First-principles data

1. BaAuPb3 [#107]: AM05 elastic constant C33 59.89 GPa, elastic constant C44 9.24 GPa, Poisson's ratio (Voigt–Reuss–Hill average) 0.401, longitudinal acoustic velocity (polycrystalline average) 2.407 km/s, polycrystalline shear wave velocity 0.979 km/s, elastic-constant Debye temperature T_D 104.3 K
2. CaLaPd2As2 [#164], uniaxially strained by +2.4% along [11-20]: HSE06 hybrid DFT (remark: doubtful) E_strained − E_unstrained 4.155 meV atom⁻¹